When SiGe (F-43m) with In on 3.12% of the Ge sites (7.3×10²⁰ cm⁻³) (ordered alloy, periodic array of neutral dopants, at the undoped r2SCAN lattice, no spin-orbit coupling) is calculated with LAK on r2SCAN geometries (remark: not checked against measurements), the distance of EF below the VB edge (undoped host, equal number of holes, jellium countercharge) is 0.289 eV.
When a surface In atom (bonded to 4 O, and to Cl of the adsorbate; 1.2 Å below the adsorbate-free surface's top heavy atom) beside intact adsorbed TiCl4 on bare amorphous InGaZnO4 (coverage 0.86 per nm²) is calculated with PBEsol ΔSCF on r2SCAN+rVV10 geometries (remark: its lab check passed, but had no case like this; one small patch, and a learned potential made the glass; its calibration, in a metal, may not carry over), the In 3d5/2 XPS binding energy referred to the vacuum level of the surface before adsorption and calibrated to a single measured peak is 450.53 eV.
We ran HSE06 hybrid DFT on Au_Mo defect in a free-standing 2H-MoSe2 monolayer and found that its q at EF = E_VBM + Eg/2 is 0.00 e, its upper end of the range of stable charges is 1 e and its lower end of the range of stable charges is -1 e.
When [Pd(OH)5(H2O)]⁻ in aqueous solution (octahedral, spin multiplicity 1) is calculated with ωB97M-V/SMD//B3LYP-D4 with no outer waters, the highest occupied molecular orbital (HOMO) energy is -9.921 eV, the ε_LUMO (orbital may be diffuse) is -0.458 eV, the implicit solvation energy is -343.5 kJ/mol and the dipole moment μ about the centre of mass is 5.24 D.
When the W_Al + N_i defect complex in aluminum (Al) (Fm-3m, #225) (supercell of 108 sites, d_pair = 2.08 Å, no host neighbors in common, CN(N–Al) = 3) is calculated with RPBE on rescaled r2SCAN geometries (remark: not checked against measurements; takes r2SCAN's k-mesh correction, which is too large for this functional; the interaction reaches far, so further shells and periodic images may matter), the binding energy of the complex (positive if association is favoured) is -0.650 eV.
When an O atom (neighbours Ga at 1.85 Å (which has 4 O), Zn at 1.89 Å (3 O), Zn at 1.99 Å (4 O); 3.27 Å from the defect) at an O vacancy (charge +1; the missing O was bonded to 4 Zn; nearest metals Zn at 1.9 Å, Zn at 2.0 Å, Zn at 2.8 Å, Zn at 2.9 Å and Zn at 3.2 Å) in amorphous indium gallium zinc oxide with an atomic ratio of In:Ga:Zn = 1:3:6 is calculated with LAK on r2SCAN geometries (remark: not checked against measurements; a learned potential made the glass; this form is never the stable one in HSE06), the ¹⁷O isotropic hyperfine coupling constant is -34.1 MHz, the smallest-magnitude principal component of the oxygen-17 hyperfine interaction is -27.9 MHz, the ¹⁷O hyperfine coupling Ayy (intermediate-magnitude principal value) is -28.0 MHz and the principal value of A(¹⁷O) with the largest magnitude is -46.5 MHz.
When a free-standing (111) film of 8 cation layers cut from monoclinic (P21/c) Hf0.5Zr0.5O2 (Hf and Zr in alternate planes, with 4 × (O replaced by 2 F) on each face per 49 Å² cell) is calculated with r2SCAN+rVV10 (remark: not checked against measurements), the vertical distance from cation layer 7 to cation layer 8, counted from the face where the vacuum level is higher is 2.905 Å.
When interstitial H in alpha-quartz GeO2 (P3121) (charge 0, spin 1/2, about C1 symmetry, nucleus: Ge with 3 O at 1.78 to 1.82 Å, with the most spin) is calculated with r2SCAN on HSE06 geometries (remark: this charge is never the stable one; the isotropic part lacks core polarization), the ⁷³Ge isotropic HF parameter a is -770 MHz and the ⁷³Ge anisotropic hf coupling A_aniso (A∥ = A_iso + 2A_aniso) is -15.2 MHz.